| Formula | Symmetry | System | Functional | Remark | Result |
|---|---|---|---|---|---|
| Cd2BeO3 | Cmc2_1, #36 | holes in the valence band | HSE06 + SOC | - | Seebeck coefficient α for a doping density of 1e+18/cm³ at 300 K 670 uV/K; Seebeck coefficient α for a doping density of 1e+19/cm³ at 300 K 473 uV/K; Seebeck coefficient α for a doping density of 1e+20/cm³ at 300 K 280 uV/K; Seebeck coefficient α for a doping density of 1e+21/cm³ at 300 K 114 uV/K |
| AgGaTeSe | I2_12_12_1, #24 | holes in the valence band | HSE06 + SOC | - | Seebeck coefficient α for a doping density of 1e+18/cm³ at 300 K 403 uV/K; Seebeck coefficient α for a doping density of 1e+19/cm³ at 300 K 230 uV/K; Seebeck coefficient α for a doping density of 1e+20/cm³ at 300 K 115 uV/K; Seebeck coefficient α for a doping density of 1e+21/cm³ at 300 K 41 uV/K |
| Ge2SeS3 | Cm | holes | r2SCAN + SOC | - | Seebeck coefficient α for a doping density of 1e+18/cm³ at 300 K 658 uV/K; Seebeck coefficient α for a doping density of 1e+19/cm³ at 300 K 460 uV/K; Seebeck coefficient α for a doping density of 1e+20/cm³ at 300 K 267 uV/K; Seebeck coefficient α for a doping density of 1e+21/cm³ at 300 K 103 uV/K |
| Cu2GaAlO4 | P-3m1, #164 | holes in the valence band | HSE06 + SOC | - | Seebeck coefficient α for a doping density of 1e+18/cm³ at 300 K 830 uV/K; Seebeck coefficient α for a doping density of 1e+19/cm³ at 300 K 631 uV/K; Seebeck coefficient α for a doping density of 1e+20/cm³ at 300 K 432 uV/K; Seebeck coefficient α for a doping density of 1e+21/cm³ at 300 K 231 uV/K |
| Mg2HgZnSe4 | I-42m, #121 | holes in the valence band | r2SCAN + SOC | - | Seebeck coefficient α for a doping density of 1e+18/cm³ at 300 K 540 uV/K; Seebeck coefficient α for a doping density of 1e+19/cm³ at 300 K 346 uV/K; Seebeck coefficient α for a doping density of 1e+20/cm³ at 300 K 168 uV/K; Seebeck coefficient α for a doping density of 1e+21/cm³ at 300 K 60 uV/K |
| In4GeSb2Te | I-42m | holes | r2SCAN + SOC | The undoped crystal's own electrons and holes change the coefficient by 10 μV/K or more up to 10¹⁹ per cm³ at 300 K, up to 10¹⁹ at 600 K and up to 10¹⁹ at 900 K, and the second set's often at heavier doping and lower temperature too. Those values, of which some even have their sign reversed, hang on the gap, and on giving electrons and holes the same relaxation time. r2SCAN usually makes a gap too narrow. HSE06 gives these bands a gap of 0.22 eV | Seebeck coefficient α for a doping density of 1e+18/cm³ at 300 K 50 uV/K; Seebeck coefficient α for a doping density of 1e+19/cm³ at 300 K 199 uV/K; Seebeck coefficient α for a doping density of 1e+20/cm³ at 300 K 83 uV/K; Seebeck coefficient α for a doping density of 1e+21/cm³ at 300 K 29 uV/K |
| LiNbO3-type zinc metastannate | R3c, #161 | n-type carriers | HSE06 + SOC | - | Seebeck coefficient α for a doping density of 1e+18/cm³ at 300 K -310 uV/K; Seebeck coefficient α for a doping density of 1e+19/cm³ at 300 K -133 uV/K; Seebeck coefficient α for a doping density of 1e+20/cm³ at 300 K -35 uV/K |
| MgCd2Te3 | Cc | holes | HSE06 + SOC | - | Seebeck coefficient α for a doping density of 1e+18/cm³ at 300 K 493 uV/K; Seebeck coefficient α for a doping density of 1e+19/cm³ at 300 K 298 uV/K; Seebeck coefficient α for a doping density of 1e+20/cm³ at 300 K 124 uV/K; Seebeck coefficient α for a doping density of 1e+21/cm³ at 300 K 35 uV/K |
| InVO4 | I41/amd | electrons | HSE06 + SOC | - | Seebeck coefficient α for a doping density of 1e+18/cm³ at 300 K -680 uV/K; Seebeck coefficient α for a doping density of 1e+19/cm³ at 300 K -482 uV/K; Seebeck coefficient α for a doping density of 1e+20/cm³ at 300 K -285 uV/K; Seebeck coefficient α for a doping density of 1e+21/cm³ at 300 K -102 uV/K |
| LaAgO2 | R-3m, #166 | holes in the valence band | r2SCAN + SOC | - | Seebeck coefficient α for a doping density of 1e+18/cm³ at 300 K 758 uV/K; Seebeck coefficient α for a doping density of 1e+19/cm³ at 300 K 560 uV/K; Seebeck coefficient α for a doping density of 1e+20/cm³ at 300 K 364 uV/K; Seebeck coefficient α for a doping density of 1e+21/cm³ at 300 K 184 uV/K |
| Ba2SrSeO6 | Fm-3m, #225 | holes in the valence band | r2SCAN + SOC | - | Seebeck coefficient α for a doping density of 1e+18/cm³ at 300 K 776 uV/K; Seebeck coefficient α for a doping density of 1e+19/cm³ at 300 K 578 uV/K; Seebeck coefficient α for a doping density of 1e+20/cm³ at 300 K 380 uV/K; Seebeck coefficient α for a doping density of 1e+21/cm³ at 300 K 191 uV/K |
| ZnVO3F | P2_1/m, #11 | holes in the valence band | HSE06 + SOC | - | Seebeck coefficient α for a doping density of 1e+18/cm³ at 300 K 809 uV/K; Seebeck coefficient α for a doping density of 1e+19/cm³ at 300 K 610 uV/K; Seebeck coefficient α for a doping density of 1e+20/cm³ at 300 K 412 uV/K; Seebeck coefficient α for a doping density of 1e+21/cm³ at 300 K 218 uV/K |